DFT results

MoZn3In8Sn4Sb15Se [Cm, No. 8] by r2SCAN+rVV10 -> compression modulus 45 GPa
TlBi4In6SbS18 [Pm] by HSE06+D3 -> computed min. direct gap 1.87 eV, ρ_calc 5.88 g/cc, energy relative to competing phases 33 meV/atom
Li4BaAs2 [R-3m], temperature: 300, doping: 20 by scattering in proportion to the density of states in r2SCAN with spin-orbit coupling -> thermoelectric power for 10²⁰ electrons/cm³ at 300 K assuming a relaxation time inversely proportional to the density of states -93 μV/K, thermopower at p = 10²⁰ cm⁻³ and T = 300 K with a scattering rate proportional to the density of states 58 μV/K
Cd30SnSe21S11 [Cm, No. 8] by r2SCAN+rVV10 -> computed band gap 0.87 eV
YZrB4 (yttrium zirconium boride) [P6/mmm, No. 191], (10-12) facet by r2SCAN meta-GGA -> work function 3.50 eV
FeCo3B2 (iron cobalt boride) [Fmm2, No. 42] by r2SCAN meta-GGA -> V/N 8.7 Å³ per atom
V2CrB6 (vanadium chromium boride) [P6/mmm, No. 191] by revTPSS -> ρ_calc 5.28 g/cc, density of states at the Fermi energy 0.45 per eV per atom
CuGaSi2As4 [I-42m, No. 121] by r2SCAN meta-GGA -> magnetization M 0.00 μ_B/atom
PbCu3O4 (lead copper oxide) [Pm-3n, No. 223] by r2SCAN+U -> ΔHf -0.75 eV atom⁻¹
Pr3Cu3Sb4 (praseodymium copper antimonide) [I-43d, No. 220] by r2SCAN meta-GGA -> ρ_calc 7.75 g/cc, energy relative to competing phases 2 meV/atom
Cu2ZnSiTe2S2 [C2] by r2SCANh -> V/N 21.9 Å³ per atom
BaBi6O4(PO4)4 [P-1, No. 2] by HSE06 hybrid DFT -> computed band gap 4.88 eV
samarium dioxycarbonate (Sm2O2(CO3)) [Pbcn, No. 60] by r2SCAN (on a learned potential's structures, which DFT didn't relax again where its forces were small, with any size correction from that potential's own relaxations) -> lowest energy barrier for long-range migration of interstitial Cu 0.77 eV
intermetallic Ca3Ir2 [R-3, No. 148] by r2SCAN meta-GGA (remark: the magnetic order is undecided) -> magnetization M 0.10 μ_B/atom
zinc tantalate (ZnTa2O6) [P-3, No. 147] by DD-r2SCANH with spin-orbit coupling -> DD-r2SCANH minimum direct gap minus fundamental gap 0.16 eV
CdGeAs2N4 [P2_1, No. 4] by r2SCAN+rVV10 -> magnetization M 0.00 μ_B/atom
B3 beryllium sulphide by r2SCAN+rVV10 -> magnetization M 0.00 μ_B/atom
GdYBi16As6Te18 [P1, No. 1] by r2SCAN+rVV10 -> computed band gap 0.38 eV
Tl3CdCl5 (thallium cadmium chloride) [C2/m, No. 12], (10-1) facet by r2SCAN+rVV10 -> surface energy 0.18 J/m^2
intermetallic PtCuZn2 [I4/mmm, No. 139] by r2SCAN meta-GGA -> ΔHf -0.40 eV atom⁻¹
La2Bi4O8Te [P4/mmm] by HSE06 with spin-orbit coupling -> ΔEg (smallest vertical gap minus band gap, HSE06 with SOC) 0.90 eV, Eg(HSE06) − Eg(HSE06+SOC) 0.37 eV
Ta8Nb8InSe6S [Cm], (001) surface by RPBE (remark: relaxed again to a c axis 29% longer than its try's) -> RPBE ΔE_ads(*H) 0.08 eV, RPBE ΔE_ads(*N) -1.33 eV, difference in energy of adsorption (H minus N) at the GGA-RPBE level 1.41 eV
K15In7Ir8O30 [C2/m] by r2SCAN meta-GGA -> ρ_calc 6.93 g/cc, energy relative to competing phases 44 meV/atom, E_coh 4.28 eV atom⁻¹
InAlSe3 (indium aluminum selenide) [P6_1, No. 169] by HSE06+D3 -> computed min. direct gap 2.80 eV, computed Eg^SOC 2.59 eV, ρ_calc 4.96 g/cc, energy relative to competing phases -3 meV/atom
BaSr2(O2)3 [P-1] by r2SCAN meta-GGA -> V/N 15.1 Å³ per atom
CaGa4O7 (calcium gallium oxide) [C2/c, No. 15] by HSE06 hybrid DFT -> computed min. direct gap 4.48 eV
AcNi2As2 (actinium nickel arsenide) [P4/nmm, No. 129], (102) facet, treated as non-magnetic by r2SCAN meta-GGA -> surface energy 0.98 J/m^2
SrHf2N3 (strontium hafnium nitride) [P-3m1, No. 164] by GGA-PBEsol -> magnetization M 0.00 μ_B/atom
ScNiAl [Imma] by r2SCAN, from the Fermi surface -> mean plasma frequency 4.22 eV
EuBe3O4 (europium beryllium oxide) [P-62c, No. 190] by HSE06 hybrid DFT -> computed min. direct gap 2.50 eV
Er4Ir3Pt9 [Pm-3m] by r2SCAN meta-GGA (remark: 4f moments left out) -> magnetization M 0.00 μ_B/atom
Ti3Ir2C2 [R-3m] by r2SCAN meta-GGA -> V/N 12.2 Å³ per atom